{"formula": "bare RuAl(110)", "case": "surface Ru atom (bonded to 6 Al and 4 Ru, and to N of the adsorbate; 0.3 Å above the adsorbate-free surface's top heavy atom; one of 2 alike) beside intact adsorbed Ti(NMe2)4, coverage 1.00 per nm²", "xc": "r2SCAN+rVV10", "Ru-Al bond length (min) [Å]": 2.57, "length of the longest ruthenium–aluminum bond [Å]": 2.75, "minimum Ru–Ru bond length [Å]": 2.92, "longest Ru-Ru bond distance [Å]": 3.17, "ruthenium–nitrogen bond distance to the adsorbate [Å]": 2.18}